Simulation summary

the Cl2Fr4O(100) surface (No. 139) (11.6 Å slab) was studied in hybrid DFT (HSE06), where its E_vac − E_VBM equals 2.75 eV.
the MgSe2TeZn2(010) surface (No. 8) (4.2 Å slab) was studied in MS0, where its E_vac − E_VBM equals 6.01 eV.